PBEsol on r²SCAN+rVV10 geometries gives the Pt(111)/w-Al0.67Sc0.33N(0001)/Pt(111) capacitor in short circuit (8 cation planes thick, ordered alloy with zigzag chains of the rarer cation, fcc Pt strained to fit the film, abrupt single-domain model, with Hf in place of all the outermost cations at its top interface, polarized toward the top interface) (remark: the same calculation in HSE06 missed its lab check) an electron Schottky barrier height with polarization pointing away from the interface of 1.29 eV, a Schottky barrier for electrons Φ_Bn (P toward the contact) of 0.75 eV, a hole SBH at the interface on the tail side of the polarization vector of 1.26 eV and a hole barrier Φ_h at the interface with positive bound polarization charge of 1.80 eV.
LAK with a full core hole on r²SCAN geometries gives an O atom (of a hydroxyl; neighbours Ga at 2.06 Å (which has 5 O), Zn at 2.14 Å (5 O), In at 2.17 Å (6 O); H at 0.964 Å; 0.96 Å from the defect) at interstitial H (charge +1; as a hydroxyl; nearest metals Ga at 2.3 Å, In at 2.5 Å, Ga at 2.5 Å, Zn at 2.6 Å and Ga at 2.7 Å) in InGaZnO4 quenched into the amorphous state at 270 K ps⁻¹ (remark: such values missed their lab check; a learned potential made the glass) an O K-edge XANES onset shift (same atom, with defect minus without) of 1.90 eV and an O K-edge XAS centroid shift vs. the same atom in the defect-free structure of 1.20 eV.
LAK with a full core hole on r²SCAN geometries predicts that an O atom (neighbours In at 2.14 Å (which has 5 O), In at 2.15 Å (6 O), In at 2.21 Å (5 O), In at 2.38 Å (6 O); 2.42 Å from the defect) at an O vacancy (charge 0; the missing O was bonded to 4 In; nearest metals In at 2.0 Å, In at 2.2 Å, In at 2.5 Å, In at 2.5 Å and In at 3.4 Å) in amorphous In2O3 (remark: such values missed their lab check; a learned potential made the glass; it may ionize in a larger cell) has an O K-edge XANES onset shift (same atom, with defect minus without) of -0.76 eV and an O K-edge XAS centroid shift vs. the same atom in the defect-free structure of -0.16 eV.
PBE0-D3(BJ)//ωB97X-D3(BJ) predicts that the post-reactive complex for Ga(CH3)F2 + Al(CH3)3 → Ga(CH3)2F + Al(CH3)2F (ligand exchange, gas phase) (spin multiplicity 1) (remark: not checked against measurements) has a H − H(separated reactants) at 298 K of -272.4 kJ mol⁻¹.
HSE06 on r²SCAN geometries predicts that an In atom (bonded to 5 O at 2.10 to 2.19 Å) in amorphous In-Ga oxide (In:Ga = 3:1) (defect-free, quenched sample 6) (remark: such values missed their lab check, which had only other elements; a learned potential made the glass) has a C_Q(¹¹⁵In) of 287 MHz.
r²SCAN on r²SCAN+rVV10 geometries predicts that a surface Pt atom (bonded to H and 9 Pt; level with the adsorbate-free surface's top heavy atom; one of 3 alike) beside the adsorbed product of the step Et* → CH2=CH2* + H* (earlier: Et is adsorbed alone) on pristine Pt(111) (adsorbate coverage of 0.94 per nm²) (remark: the program warned about the relaxation's electronic state; the product may have lower forms) has a ground-state partial charge on Pt from Bader analysis of -0.04 e and a Bader charge on Pt in the core-hole state, including the charge of the hole of 0.03 e.
HSE06 on r²SCAN+rVV10 geometries predicts that an NbOI2-type monolayer of TiOI2 (in a form with no polar shift, on the polar form's lattice) (remark: not checked against measurements) has an E − E_polar of 332.17 meV per 8-atom cell.
r²SCAN+rVV10 gives a near-interface O vacancy in the Al-doped HfO2/SiO2/Si(001) gate stack (0.8 Å into the amorphous SiO2 from interface 2, the first interface of SiO2 with HfO2, total charge 0, reaction: Si-Si + H2O → Si-OH + H-Si) (remark: one path at one site in one model; an end point may not be fully relaxed; not checked against measurements) a forward activation energy of 1.56 eV, an activation energy for the reverse reaction, E_a,r of 2.86 eV and a reaction energy ΔE_r (E_FS − E_IS) of -1.30 eV.
harmonic transition-state theory on r²SCAN+rVV10//rev-vdW-DF2 gives the reaction H2* → 2 H* on Al-terminated Al3Ti(110) precovered with 8.6 I per nm² (1.4 nm² cell) (remark: the same calculation in rev-vdW-DF2 missed its lab check on clean surfaces' barriers; the surface itself rearranges; the layer rearranges into a lower form than its reference; the layer has a lower arrangement that the search missed; counts from the reactant's rearranged layer; the top may be too high, as its layer is in a higher form than the reactant's; the search may have missed a lower arrangement of the layer; may include a further rebuilding of the surface; a lower path may have been missed; DFT didn't follow the whole path) a lg(k_fwd/s⁻¹) at 200 °C of -3.4, a lg(k_fwd/s⁻¹) at 300 °C of -1.1 and a lg(k_fwd/s⁻¹) at 400 °C of 0.5.
HSE06 gives the complex formed by zirconium substituting for aluminum and a nitrogen interstitial in AlN (charge -1, spin 1/2, about C1 symmetry, nucleus: Al with 5 N at 1.89 to 1.97 Å, 1.89 Å from the atom with the most spin) (remark: this charge is never the stable one; the isotropic part lacks core polarization) a smallest-magnitude principal value of the ²⁷Al hyperfine tensor of -26.3 MHz, a principal ²⁷Al hyperfine coupling of second-largest magnitude of -32.1 MHz and an aluminum-27 A-tensor principal value with the largest magnitude of -34.1 MHz.
r2SCAN gives brittle cleavage along a (111) sheet of Ti solutes occupying Ir lattice sites in Ir (Fm-3m) (Ti at the cleaved surface after relaxation, Ti areal density 3.91 nm⁻², i.e. 1 per 4 in-plane primitive cells, uncharged cell, interlayer spacing 2.22 Å at the cut) a vacuum work function (of the face with Ti) of 5.27 eV.
harmonic transition-state theory on r²SCAN+rVV10//rev-vdW-DF2 gives the reaction acac* + H2O* → Hacac* + OH* on Rh(100) (Hacac: acetylacetone (enol), acac: acetylacetonate) (remark: the same calculation in rev-vdW-DF2 missed its lab check on barriers) a log10 of the forward rate constant in s⁻¹ at 200 °C, per site at unit coverages of 10.9, a log10 of the forward rate constant in s⁻¹ at 300 °C, per site at unit coverages of 10.8, a log10 of the forward rate constant in s⁻¹ at 400 °C, per site at unit coverages of 10.7 and a log10 of the reverse rate constant in s⁻¹ at 300 °C, per site at unit coverages of 9.3.
r2SCAN predicts that substitutional B on the Si site at the C core of the Lomer edge dislocation in SiC (F-43m) (Burgers vector 1/2⟨110⟩, line along ⟨110⟩, glide plane (001), core structure: 5/7 ring, one defect per 12.3 Å of line) (remark: the crystal between the cell's cores is strongly sheared) has a shortest interatomic distance from B in the bulk crystal (charge state -1) of 1.77 angstrom and a Lowdin charge of B, bulk defect in charge state -1 of 0.10 e.
RPBE at r²SCAN's lattice predicts that the complex formed by carbon substituting for oxygen and calcium substituting for zirconium in monoclinic ZrO2 (P21/c) (charge state -2, 3-fold coordinated O site, C1 symmetry) has a C-O bond distance at the defect site of 1.543 angstrom.
r²SCAN on r²SCAN+rVV10 geometries gives a Br atom (in Br3Si; bonded to Si) of reacted SiBr4 (split into Br3Si (on Hf and O) and Br (on Hf)) on clean m-HfO2(-111) (adsorbate coverage of 0.76 per nm²) (remark: other products may be lower) a ground-state partial charge on Br from Bader analysis of -0.65 e, a Bader charge on Br in the core-hole state, including the charge of the hole of 0.09 e and a screening electrons gained by the adsorbate with the core hole (Bader count, which overstates charge transfer) of 0.14.
r²SCAN+rVV10 predicts that a neutral O atom on As's site in clean (110) surface of InAs (in-plane supercell area 1.57 nm²) has a Bader partial charge on oxygen in the outermost atomic layer of -1.26 e, a Bader charge of O in the second atomic layer of -1.27 e, a Bader partial charge on oxygen in the 3rd atomic layer of -1.26 e, a net Bader charge on the O atom, fourth atomic layer of -1.26 e and a QTAIM charge of the O atom in the sixth atomic layer of -1.26 e.